compound & method & B-Br distance to the leaving ligand in the reactant [Å] & total Wiberg-Mayer bond order to the leaving ligand & relaxed force constant of the bond that breaks [N/m] & Bader charge on the leaving ligand in the reactant [e] & electronic dissociation energy to unrelaxed fragments [kJ/mol] \\
\hline
gas-phase reaction BMe2Br → BMe2 + Br & PBE0-D3(BJ) & 1.935 & 1.20 & 245 & -0.64 & 460 \\